Simulation summary

Q: What does HSE06 on r2SCAN+rVV10 geometries give for (Zn, Hf)-codoped w-GaN with Zn on 16.7% and Hf on 16.7% of cation sites ((0001) film biaxially strained by -2%, one Ga₃₂Zn₈Hf₈N₄₈ SQS, P reversal in 48 f.u., lowest path found, path unconstrained)?
A: The computed energy band gap (at the transition state) is 2.6 eV.

Q: What does r2SCAN+rVV10 give for the band of the antisymmetric Ru-O stretch of O bonded to C and three Ru (mixed with the skeletal bend at Ru bonded to O and 9 Ru; 2 modes per cell) at the reacting site before the step OMe* → O* + CH3* (earlier: OMe is adsorbed alone) on clean Ru(0001) (in-plane cell area of 1.0 nm²)?
A: The bond length averaged over the stretching bonds is 2.148 angstrom, the bond-projected interatomic force constant in Cartesian coordinates is 5.2 eV/Å² and the relative weight of the specified vibration in the band is 68 %.

Q: What does DD-PBE0 on HSE06 geometries give for Al-site Ga paired with a vacancy on the Al sublattice (Ga_Al–V_Al) in wurtzite aluminum nitride (charge -2, spin 1/2, about Cs symmetry, nucleus: Al with 4 N at 1.86 to 1.90 Å, 1.86 Å from the atom with the most spin, mean of 2 alike)?
A: The e²qQ/h of ²⁷Al is 3.73 MHz and the site spin magnetisation (Voronoi-cell integration) is 0.001 electrons.

Task: estimate the r2SCAN-D4//ωB97X-D3(BJ) result for the gas-phase reaction Ru(C2H5)Cp(CO)2 + Si(OH)3(Si(OH)3) → Ru(Si(OH)3)Cp(CO)2 + Si(OH)3(CH2CH3) (second reactant: a molecular model of an oxygen vacancy, which is an Si-Si bond; surface modeled: silica) (remark: not checked against measurements).
Answer: enthalpy change of the reaction at 298 K -148.4 kJ/mol

Task: estimate the r2SCAN molecular dynamics result for the recoil ejection of HfCl from the surface of amorphous HfO2 with 6.7 OH per nm², then modified (OH replaced by Cl: 0.8 per nm²) (kick along the outward normal to the group HfCl as a whole, which has 6 Hf-O bonds to the surface and whose Hf lies 2.19 Å below the highest atom, 1.19 nm² cell at 0 K) (remark: not checked against measurements; it probably comes clear as an ion, and the cost of making it neutral is counted; may be off, as the trajectory didn't conserve energy well; it passes close to another atom; a learned potential made the glass; the threshold for a recoil of one of its atoms alone could be quite different).
Answer: threshold recoil energy for ejection of Hf as HfCl(OH)₄ 14.7 eV

Task: estimate the r2SCAN+rVV10 result for the reaction O-H* + O-Ni(iPr-amd)* → (O)2Ni* + HiPr-amd (later ligand exchange; following O-H* + Ni(iPr-amd)2 → O-Ni(iPr-amd)* + HiPr-amd; the grafted Ni is bonded to one O of the surface; iPr-amd = N,N'-diisopropylacetamidinato) on amorphous SiO2 with 4.1 OH per nm² (1.45 nm² cell) (remark: not checked against measurements; may be largely strain; one patch of a glass that a learned potential made).
Answer: reaction energy ΔE_r to the isolated products 2.15 eV, reaction energy to the adsorbed products, before desorption -0.43 eV and desorption energy of the gaseous product 2.58 eV

Q: What does rev-vdW-DF2 on r2SCAN+rVV10 geometries give for the reaction Si-OH + CH3OH → Si-OCH3 + H2O of one molecule with one Si-OH bond in amorphous SiO2 with one OH group to six Si (modelled as Si36O75H6) (at the bond with the lowest transition state found) (remark: barely checked against measurements; the glass is a bond-switching model; probably about 0.2 eV too low, to judge by coupled cluster on molecules)?
A: The reaction barrier measured from the molecule's most stable state beside the bond is 0.88 eV.

Q: What does r2SCAN+rVV10 give for layered hexagonal (held flat) ZnO with Se on 4.17% of the anion sites (stress-free, Zn48O46Se2 cell)?
A: The average Bader charge of Zn is 1.29 e, the average Bader charge of O is -1.31 e and the average Bader charge of Se is -0.87 e.

Task: estimate the r²SCAN result for B-site Pd (Pd_B) in zirconium diboride [P6/mmm] (remark: not checked against measurements; may not be converged with the cell's size).
Answer: solution energy of Pd relative to bulk Pd and bulk B 3.90 eV

Q: What does r²SCAN give for interstitial H near the interface of GeO2 on Ge(110) (4.8 Å into the amorphous GeO2 from interface 2, bonded to 1 O at charge +1, bonded to 1 O at charge -1, Fermi level at the VBM of Ge, against H2 molecules) (remark: one site in one model; its depth differs with its charge; not checked against measurements)?
A: The defect formation energy E_f for q = +1 is 0.14 eV.

Q: What does PBEsol ΔSCF on r2SCAN+rVV10 geometries give for a C atom (bonded to 2 H and 2 C; one of 2 alike) of intact adsorbed trimethyl(pyrrolidino)silane on hydroxylated anatase TiO2(001), with 4.7 terminal OH per nm² (coverage 0.78 per nm²) (remark: its lab check passed, but had no case like this; the real surface's full reconstruction is left out; at best metastable, as a reacted form is lower)?
A: The C 1s core ionization energy (relative to the vacuum level of the surface with no adsorbate, calibrated using one experimental peak) is 290.06 eV.

Q: What does G0W0@ωB97X-D3(BJ)//ωB97X-D3(BJ) give for gaseous SiMe3F (name: fluorotrimethylsilane)?
A: The ionization energy of occupied level 7, counted from the highest, degenerate levels grouped is 17.7 eV.

Task: estimate the GGA-PBEsol result for Si-site Sn at the coincidence heterointerface of CoSi₂(111) (Si termination) with Ru(0001) (A = 0.86 nm² per solute, coincidence lattice of 7:13 surface meshes, azimuthal rotation 5.2°, Ru strained by 2% and 2%) (remark: not checked against measurements; an idealized interface, with no sites tried inside the Ru).
Answer: impurity segregation energy at the most favourable site with respect to a substitutional lattice site in bulk CoSi₂ (negative = exothermic) -0.54 eV

Task: estimate the LAK on r2SCAN geometries result for an H atom (neighbours Ga at 1.56 Å (which has 3 O); nearest O at 2.37 and 2.48 Å) at an O vacancy holding two H (charge 0; as two H on metals; the missing O was bonded to 2 Ga and 1 Zn; nearest metals Ga at 1.8 Å, Ga at 2.4 Å, Zn at 2.6 Å, Ga at 3.0 Å and Ga at 3.6 Å) in amorphous In-Ga-Zn oxide (In:Ga:Zn = 1:4:1) (remark: such values missed their lab check, which had only other elements; a learned potential made the glass; includes a lasting rearrangement of the glass).
Answer: C_Q(²H) 0.077 MHz and asymmetry parameter η of the electric field gradient tensor 0.15

Q: What does PBEsol ΔSCF on r2SCAN geometries give for interstitial Ag (Agᵢ) in sapphire (alumina) (charge +1, atom: Al with 6 O at 1.82 to 2.08 Å and 1 Ag at 2.25 Å, 2.3 Å from the defect) (remark: such values missed their lab check, which had only other elements; metastable, as the same atoms form a lower defect)?
A: The Al 2p BE shift vs. pristine crystal is 0.59 eV.

Q: What does r²SCAN give for an O atom (bonded to 1 In and 2 Ga; 2.66 Å from the defect) at an O vacancy holding two H (charge 0; as two H on metals; the missing O was bonded to 1 In and 2 Ga; nearest metals Ga at 2.0 Å, In at 2.0 Å, Ga at 2.4 Å, Ga at 3.0 Å and Ga at 3.2 Å) in amorphous indium-gallium oxide (1:5 In:Ga) (remark: not checked against measurements; a learned potential made the glass; with the core hole its sign may differ)?
A: The O 1s binding energy shift in the initial-state approximation, relative to the O mean in the pristine film is -0.49 eV and the O 1s binding energy shift without final-state effects, relative to the same atom in the absence of the defect is 0.07 eV.

Q: What does DD-r2SCAN give for O-site S paired with a vacancy on the Ga sublattice (S_O–V_Ga) in β-gallium oxide [C2/m] (Ga site with 4 O neighbours at a mean 1.84 Å and O site with 3 Ga neighbours at a mean 1.87 Å, magnetic moment 1 μ_B at q = 0 and 0 μ_B at q = -1) (remark: the same atoms are lower as another defect)?
A: The E(0/−) - E_VBM is 3.66 eV and the E_CBM - E(0/−) is 1.88 eV.

Task: estimate the HSE06 on r2SCAN geometries result for an In atom (bonded to 5 O at 2.08 to 2.21 Å) in amorphous In-Ga-Zn oxide (In:Ga:Zn = 10:1:1) (defect-free, quenched sample 7) (remark: such values missed their lab check, which had only other elements; a learned potential made the glass).
Answer: nuclear quadrupole interaction constant C_Q(¹¹⁵In) -197 MHz

Task: estimate the DD-PBE0 on HSE06 geometries result for Fe on Ga's site next to Sn on Ga's site in wurtzite GaN [P63mc] (charge 0, spin 2, about Cs symmetry, nucleus: Sn with 4 N at 2.00 to 2.07 Å, part of the defect, 3.25 Å from the atom with the most spin) (remark: the isotropic part lacks core polarization).
Answer: a_iso(¹¹⁹Sn) 10.7 MHz and axial component b of the tin-119 hyperfine tensor (A∥ = A_iso + 2b) -0.83 MHz

Task: estimate the HSE result for interstitial O near the interface of Al2O3 on Si(001) (0.6 Å into the Si from interface 2, the lower (001) face of Si against Al2O3, bonded to 2 Si at charge 0, bonded to 2 Al at charge -2, Fermi level at the VBM of Si, against O2 molecules) (remark: one site in one model; its depth differs with its charge; not checked against measurements).
Answer: defect formation energy E_f for q = -1 -1.49 eV

Q: What does GGA-PBEsol give for random substitution of silicon by magnesium in nickel monosilicide [Pnma] (3.1 defects per 100 lattice sites, i.e. 6% of the Si sublattice)?
A: The Fermi-level DOS per atom is 0.25 states/(eV atom).

Task: estimate the rev-vdW-DF2//r2SCAN+rVV10 result for the reaction O-AlEt2* + H2O → O-AlEt(OH)* + C2H6 (co-reactant's ligand exchange; following O-H* + AlEt3 → O-AlEt2* + C2H6; the grafted Al is bonded to one O and one OH of the surface) on hydroxylated hexagonal-phase La₂O₃ (0001) (OH coverage = 10.0 nm⁻²) (A = 1.20 nm² per surface cell) (remark: r2SCAN+rVV10 missed its lab check on barriers; a higher saddle may lie on the way; the barrier may be largely the molecule's release from another site; the saddle covers only a later part of the step).
Answer: surface reaction barrier from the adsorbed reactant, E_act 1.15 eV and relative energy of the transition state (zero = separated reactants) 0.46 eV

Task: estimate the r²SCAN result for an O atom (bonded to 1 In and 2 Ga; 3.85 Å from the defect) at an O vacancy (charge +2; the missing O was bonded to 1 In and 2 Ga; nearest metals Ga at 1.7 Å, Ga at 2.0 Å, In at 2.5 Å, Ga at 3.0 Å and Ga at 3.0 Å) in amorphous indium-gallium oxide (1:2 In:Ga) (remark: such values missed their lab check; a learned potential made the glass).
Answer: ¹⁷O NMR quadrupolar coupling parameter C_Q 5.42 MHz and asymmetry parameter η of the electric field gradient tensor 0.74

Task: estimate the HSE06 ΔSCF result for a Si atom (bonded to 3 O at 1.69 to 1.78 Å and 1 Zr at 3.26 Å; 1.3 Å from the defect's centre; 0.7 Å into the amorphous SiO2 from the SiO2/Hf0.5Zr0.5O2 interface nearest the channel's lower face) at an O vacancy (charge 0; 0.1 Å into the amorphous Hf0.5Zr0.5O2 from the SiO2/Hf0.5Zr0.5O2 interface nearest the channel's lower face) in a stack of (001) silicon with Hf₀.₅Zr₀.₅O₂ over an interlayer of SiO₂ (remark: atoms' shifts narrowly missed their lab check; one small model of the interface; the frozen core made Si's shifts 12% too large in test molecules).
Answer: defect-induced shift in the Si 2p binding energy of the same atom -1.20 eV